Ti3Pt5 on Si(110) / r²SCAN / energy per unit interface area: 0.46 J m⁻²
wurtzite-structured BeO(11−20)/Au(001) interface / r²SCAN+rVV10 with HSE06 band edges / electron Schottky barrier: 5.68 eV
NbSb–a-Al₂O₃ interface / r²SCAN with HSE06 band edges (remark: a learned potential made the glass; doubtful) / hole Schottky barrier: 3.878 eV
HfSi contact on GaSb(110) / r²SCAN / energy per unit interface area: 1.07 J m⁻²
cubic LaSe(100) grown on orthorhombic YF₃(010) / r²SCAN+rVV10 (remark: this method failed a lab check: work of separation) / work of separation: 0.57 J m⁻²
a-SiO₂/largely crystalline HfO₂ with a dipole layer of mixed oxide, 75% Sc plus 25% Ag / r²SCAN (remark: a learned potential made the glass) / ΔVt: -0.388 V / thickness increment Δt: 2.094 Å / excess energy per cation over the crystalline oxide: 0.222 eV
Sb contact on Ge(001) / r²SCAN with HSE06 band edges / electron Schottky barrier: 0.42 eV / hole Schottky barrier: 0.23 eV
skutterudite CoSb₃(110) with a SiC(110) (F-43m) overlayer / r²SCAN+rVV10 with HSE06 band edges / valence band offset of SiC with respect to CoSb₃: -1.78 eV / conduction band offset of SiC with respect to CoSb₃: -0.35 eV
tetragonal Ba₂HfS₄(001) grown on orthorhombic ScAlN₂(010) [wurtzite (10-10)] / r²SCAN+rVV10 / work of separation: 1.61 J m⁻² / shortest nearest-neighbor distance across the interface: 2.59 Å / interfacial dipole: -0.42 eV
tetragonal Ti₄O₅(101) grown on monoclinic As₂Te₃(100) / r²SCAN+rVV10 (remark: this method failed a lab check: work of separation) / work of separation: 2.45 J m⁻²
hexagonal Cr₂AlC(0001) on a cubic ZrO₂(111) substrate / r²SCAN+rVV10 with HSE06 band edges (remark: this method failed a lab check: a barrier's change between two metals on one substrate) / electron Schottky barrier: 1.22 eV / hole Schottky barrier: 3.78 eV
Pt₃Sr–a-HfO₂ interface / r²SCAN with HSE06 band edges (remark: a learned potential made the glass; doubtful) / hole Schottky barrier: 3.996 eV